Computed values

[r²SCAN+rVV10] Y6Ge2SbTe3 (C2/m), Mössbauer signal from 121Sb nuclei: δ(Sb) relative to InSb = 1.61 mm/s, Sb Mössbauer quadrupole coupling constant e²qQ = -0.73 mm/s, EFG V_zz (Sb) = 1.67 ×10²¹ V/m², asymmetry parameter of the electric field gradient at Sb = 0.56
[HSE06] LaAgSeS (R-3m): computed band gap = 2.57 eV
[r²SCAN] GdPdAl (Pnma): compression modulus = 99 GPa
[HSE06] Co(OH)Cl (P63mc): computed E_g (direct) = 4.56 eV
[r²SCAN] ZrNi (Pmma): average imaginary part of the interband relative permittivity (800–2500 nm) = 30
[r²SCAN+rVV10] C6H14ClNO (P21): average Bader volume per C atom = 7.9 Å3, average Bader volume per H atom = 6.1 Å3, average Bader volume per O atom = 14.0 Å3, average Bader volume per N atom = 11.1 Å3, average Bader volume per Cl atom = 35.5 Å3
[r²SCAN] Y2Pd3Ag2 (C2/m): Fermi-level density of states = 0.47 per eV per atom
[r²SCAN+U+rVV10] RbCuPuBr6 (C2/c): minimum Cu–Br interatomic distance = 2.48 Å, minimum Pu–Br interatomic distance = 2.78 Å, minimum Rb–Br interatomic distance = 3.35 Å